## a-SiC:H (42 at.% H, Si<sub>40</sub>C<sub>44</sub>H<sub>60</sub>), reaction Si-CH3 + HCl → Si-Cl + CH4 of one molecule with one Si-CH3 bond, at one 1.88 Å bond picked for a low transition state and as typical, with the attacked Si bonded to 4 C, and the leaving C to 3 H and 1 Si at angles of 106°, 108° and 120° to the bond
r²SCAN on r²SCAN+rVV10 geometries results
remark: not checked against measurements; the glass is a bond-switching model
pre-reaction complex (PRC) formation energy from the free gas molecule and the empty glass host: 0.58 eV

## amorphous SiCN:H dielectric whose H atomic fraction is 39% (represented by Si<sub>36</sub>N<sub>22</sub>C<sub>28</sub>H<sub>54</sub>), reaction Si-C + H2S → Si-SH + H-C of one molecule with one Si-C bond, at one 1.84 Å bond picked as typical, with the attacked Si bonded to 2 N and 2 C, and the leaving C to 2 H and 2 Si at angles of 106°, 113° and 114° to the bond
r²SCAN on r²SCAN+rVV10 geometries results
remark: not checked against measurements; the glass is a bond-switching model
pre-reaction complex (PRC) formation energy from the free gas molecule and the empty glass host: 1.05 eV

## glassy Hf<sub>2</sub>Si<sub>2</sub>O<sub>5</sub>N<sub>2</sub>, reaction Hf-O + H2O → Hf-OH + H-O of one molecule with one Hf-O bond, at one 2.02 Å bond picked for a low transition state, with the attacked Hf bonded to 3 O and 2 N, and the leaving O to 3 Hf at angles of 122° and 133° to the bond
r²SCAN on r²SCAN+rVV10 geometries results
remark: not checked against measurements; a learned potential made the glass; other bonds change too; the search is unsure in glasses with a metal
pre-reaction complex (PRC) formation energy from the free gas molecule and the empty glass host: -1.55 eV

## glassy Zr<sub>2</sub>Al<sub>2</sub>O<sub>7</sub>, reaction Al-O + NH3 → Al-NH2 + H-O of one molecule with one Al-O bond, at one 1.79 Å bond picked for a low product, with the attacked Al bonded to 4 O, and the leaving O to 2 Al and 1 Zr at angles of 112° and 135° to the bond
PBE0-D3(BJ) on r²SCAN+rVV10 geometries results
remark: not checked against measurements; a learned potential made the glass; other bonds change too; the search is unsure in glasses with a metal
pre-reaction complex (PRC) formation energy from the free gas molecule and the empty glass host: 0.81 eV

## amorphous SiBCN with 8% H (modelled as Si28B24N54C8H10), reaction B-C + HF → B-F + H-C of one molecule with one B-C bond, at one 1.61 Å bond picked as typical, with the attacked B bonded to 2 N and 1 C, and the leaving C to 1 B and 3 Si at angles of 102°, 110° and 132° to the bond
r²SCAN+rVV10 results
remark: not checked against measurements; the glass is a bond-switching model; this glass's gap and easiest reactions may be those of defects
pre-reaction complex (PRC) formation energy from the free gas molecule and the empty glass host: -0.73 eV

## organosilicate glass (SiCOH) with two methyl groups to three Si (modelled as Si27C18O45H54), reaction Si-CH3 + CH3OH → Si-OCH3 + CH4 of one molecule with one Si-CH3 bond, at one 1.83 Å bond picked as typical, with the attacked Si bonded to 3 O and 1 C, and the leaving C to 3 H and 1 Si at angles of 108°, 111° and 113° to the bond
r²SCAN on r²SCAN+rVV10 geometries results
remark: not checked against measurements; the glass is a bond-switching model
pre-reaction complex (PRC) formation energy from the free gas molecule and the empty glass host: 0.26 eV

## glassy SiO<sub>2</sub>, reaction Si-O + HBr → Si-Br + H-O of one molecule with one Si-O bond, at one 1.62 Å bond picked as typical, with the attacked Si bonded to 4 O, and the leaving O to 2 Si at an angle of 128° to the bond
r²SCAN+rVV10 results
remark: not checked against measurements; a learned potential made the glass
pre-reaction complex (PRC) formation energy from the free gas molecule and the empty glass host: 0.62 eV

## P2O5-SiO2 glass with an atomic ratio Si:P of 8:1 (model composition Si<sub>32</sub>P<sub>4</sub>O<sub>74</sub>), reaction P=O + H2O → P(OH)-OH of one molecule with one P=O bond, at one 1.46 Å bond picked as typical, with the attacked P bonded to 4 O, and the double bond's O to 1 P
rev-vdW-DF2 on r²SCAN+rVV10 geometries results
remark: not checked against measurements; the glass is a bond-switching model
pre-reaction complex (PRC) formation energy from the free gas molecule and the empty glass host: -0.57 eV